Calculations on Ba₂BiNbO₆ (R3̄) (+1% biaxial strain in the (0001) plane) with r2SCAN+D3(BJ)-ATM (remark: without LO-TO splitting) yield a highest zone-center phonon frequency of 746 cm-1.